{"compound": "Sr4Sn2Bi5", "space_group": "#10", "method": "r2SCAN+rVV10", "width of the hyperbolic frequency range [eV]": 0.00, "average interband ε₂ between 800 and 2500 nm": 29}
{"compound": "Ba2AgScO4", "space_group": "#123", "method": "DFT (r2SCAN)", "linear pressure coefficient of Eg [meV/GPa]": -10.3, "calculated band gap volume deformation potential [eV]": 0.94, "calculated volume deformation potential of the minimum direct band gap [eV]": -0.42, "B [GPa]": 91.2}